Formula  Symmetry  Method  Calculated band gap E_g [eV]  experiment
Sr4CoFeO8  No. 65  r2SCAN+U  0.47  -
MnCuAu2  No. 225  r2SCAN  0.00  -
Sr3NiAs2  No. 62  HSE06  0.48  -
C9H8N4O2S  No. 2  HSE06  2.57  -
NaTi2(PO4)3  R-3c  HSE06  4.27  -
Ag2BeSiTe4  No. 82  HSE06  1.70  -
PbYCuSe3  No. 63  HSE06  2.03  -
LiMnPaO5  No. 15  r2SCAN+U  2.03  -
elpasolite cesium lithium yttrium bromide  -  HSE06  5.28  band gap 5.7 eV
Cs2Ca2BiSb  P4mm  r2SCAN+rVV10  1.85  -
CsCuICl6  P1  HSE06  2.60  -
RbCrS2  R-3m  HSE06  2.47  -
RbHgAsCl6  No. 149  r2SCAN+rVV10  3.06  -
Ti3RhSi3  No. 63  r2SCAN  0.00  -
KYCoBr6  No. 5  HSE06  4.01  -
Ca5Co2Sc2O12  C2  HSE06  3.12  -